Simulation summary

With PBEsol, we obtain for stannite Cu2HgGeS4 (I-42m) (-2.25% uniaxial strain along [110]) (remark: without LO-TO splitting) a highest phonon wavenumber at q = 0 (without LO–TO splitting) of 372 cm⁻¹. With r²SCAN, we obtain for orthorhombic Ru3RhAl4 (Cmmm) a density of states within about 0.2 eV of the Fermi energy of 0.622 states/eV per atom. Calculations on tetragonal V2MoRu (P4/mmm) (on the lattice of Nb2MoRu) with r²SCAN yield a nearest-neighbor distance averaged over all atoms of 2.761 angstrom and an average distance from the V site to its 8 nearest neighbors of 2.761 angstrom. With LDA, we obtain for BeAg2GeTe4 (I-42m) a density of states within about 0.4 eV of the Fermi energy of 0.354 states/eV per atom. With PBEsol, we obtain for Zn2Pb2SeS3 (Pm) a direction-averaged hole mass mh (harmonic mean) of 0.739 m₀, a polycrystalline shear modulus in the Voigt-Reuss-Hill approximation of 15.83 GPa, an E_Hill of 42.96 GPa, a Poisson's ratio (Hill) of 0.357 and a longitudinal wave speed cL in a polycrystal of 3.385 km/s. Calculations on cubic NiSn2 (Fm-3m) with PBEsol yield a density of states within about 0.2 eV of the Fermi energy of 0.401 states/eV per atom, an average band velocity magnitude at EF of 8.402 10⁵ m/s, a polycrystalline shear modulus in the Voigt-Reuss-Hill approximation of 35.12 GPa, an E_Hill of 93.87 GPa, a C11 of 160.0 GPa and a C12 of 63.43 GPa. With r²SCAN+D3(BJ), we obtain for rhombohedral GeBiSe3 (R-3) a density of 6.189 g/cm3, a nearest-neighbor distance averaged over all atoms of 2.490 angstrom, a lattice parameter a of 6.869 angstrom, a lattice constant c of 20.43 angstrom and an average distance from the Ge site to its 4 nearest neighbors of 2.373 angstrom. Calculations on ScSi2NbO8 (I-4m2) with r²SCAN yield a me* of 2.10 m₀. With PBEsol, we obtain for BaRh2As (R-3m) (on the lattice of BaRh2Sb) a lowest zone-center optical phonon frequency (negative if imaginary) of 41.60 cm⁻¹. Calculations on InGaPBi (Cc) with MACE-MPA-0 (machine-learned potential) yield an incompressibility of 49 GPa. Calculations on rhombohedral aluminum telluride (R-3m) with r²SCAN-L yield a density of states within about 0.2 eV of the Fermi energy of 0.216 states/eV per atom. With r²SCAN+D3(BJ)-ATM, we obtain for trigonal Hf2NbSe2Te4 (P3m1) a density of states within about 0.2 eV of the Fermi energy of 0.367 states/eV per atom. Calculations on tetragonal BeAl2SiN4 (I-42m) with AM05 yield a me* of 0.37 m₀. With SG4, we obtain for rhombohedral CsScO2 (R-3m) a lowest zone-center optical phonon frequency (negative if imaginary) of 68.32 cm⁻¹. With r²SCAN, we obtain for tetragonal CaZn4O5 (I4/mmm) a calculated Eg^dir of 2.323 eV. Calculations on ZrSSe (P21/m) (-0.75% biaxial strain in the (100) plane) with r²SCAN+D3(BJ) (remark: without LO-TO splitting) yield a highest phonon wavenumber at q = 0 (without LO–TO splitting) of 322 cm⁻¹.